[r2SCAN+SOC] GaCr4Te8 (space group F-43m): orbital moment of Cr for a-axis magnetisation = 0.010 μ_B
[r2SCAN+SOC] inverse Heusler TiFe2Co: orbital moment of Ti for a-axis magnetisation = -0.015 μ_B, orbital moment of Co for a-axis magnetisation = 0.056 μ_B